First-principles data

Calculations on an intermediate along the IrCl(CO)3 + SiH4 → Ir(SiH3)(CO)3 + HCl silylation pathway in the gas phase (singlet, Ir–Cl not yet broken, Ir–Si already formed, no other reacting bond present) with ωB97X-D3(BJ) yield an Ir-Cl internuclear distance for the bond broken in going from reactants to products of 2.38 Å, a Mayer bond order of the reaction's scissile Ir–Cl bond of 0.69, a H-Si internuclear distance for the bond broken in going from reactants to products of 2.64 Å, a Mayer bond order of the reaction's scissile H–Si bond of 0.10, an Ir–Si distance (bond formed in the reaction) of 2.41 Å and a Mayer bond order of the Ir–Si bond formed in the reaction of 0.74.
With r2SCAN+rVV10, we obtain for a free-standing (111) film of 5 cation layers cut from monoclinic (P21/c) HfO2 (with 4 × (O added as a peroxide) on each face per 49 Å² cell) (remark: not checked against measurements) a layer-averaged cation Bader charge (cation layer 1 from the surface, mean of top and bottom) of 2.64 e, a layer-averaged cation Bader charge (cation layer 2 from the surface, mean of top and bottom) of 2.65 e and a layer-averaged cation Bader charge (cation layer 3 from the surface, mean of top and bottom) of 2.66 e.
With ωB97M-V//ωB97X-D3(BJ), we obtain for the gas-phase dissociative electron attachment e⁻ + SiCl2BrI → SiClBrI⁻ + Cl (remark: not checked against measurements) a thermochemical onset at 0 K of 1.33 eV.
Calculations on the step in which adsorbed CHCHCHCHC(C)O and adsorbed O react to give adsorbed CCHCHCHC(C)O and adsorbed OH on Ir(211) with harmonic transition-state theory on RPBE//rev-vdW-DF2 (remark: a much lower path may exist) yield a log10 of the forward rate coefficient in s⁻¹ per surface site at 200 °C, for unit coverages of the reactants of -6.6, a log10 of the forward rate coefficient in s⁻¹ per surface site at 300 °C, for unit coverages of the reactants of -3.2, a log10 of the forward rate coefficient in s⁻¹ per surface site at 400 °C, for unit coverages of the reactants of -0.8 and a log10(k_rev/s⁻¹) at 300 °C, per site at unit coverages of -0.8.